## low-density amorphous InGaZnO4 (4.75 g/cm³), O atom (bonded to 1 In, 1 Ga and 2 Zn; 3.39 Å from the defect) at interstitial H (charge -1; as a hydroxyl; nearest metals Ga at 2.6 Å, In at 2.9 Å, In at 3.0 Å, Ga at 3.8 Å and Zn at 3.8 Å)
DFT-r2SCAN results
remark: such values missed their lab check; a learned potential made the glass; metals trap two of the electrons, and in HSE06 such forms are almost never as stable as charge +1
C_Q (e²qQ/h) of ¹⁷O: 1.50 MHz
quadrupolar asymmetry parameter ηQ: 0.21